| Formula | Space group | System | Functional | Remark | Result |
|---|---|---|---|---|---|
| tetragonal YZrNb2Ge2 | P4mm | - | r²SCAN | - | energy of formation -0.73 eV/atom |
| rhombohedral Ga3AlPAs3 | R3m | (11-20)-plane biaxial strain: +2.4% | HSE | - | computed smallest direct gap 1.362 eV; energy relative to the unstrained cell 13.09 meV/atom; mean in-plane stress, positive in tension 3.800 GPa |
| trigonal ZrAs2O6F2 | P-3m1 | at 8 GPa | HSE06+D3 | doubtful: two programs disagree under rVV10 | change in volume -22.61 % |
| Ga2At3 | I41/amd | +0.75% biaxial strain in the (110) plane | HSE | doubtful | density of states within about 0.2 eV of the Fermi level 0.104 states/eV per atom |